Computed values

| Formula | Space group | Theory | Effective electron mass in the b direction [m₀] | Electron effective mass along the a axis [m₀] |
|---|---|---|---|---|
| Rb2BaNpTe4 | P2/m | r2SCAN+rVV10 | 2.8 | 6.0 |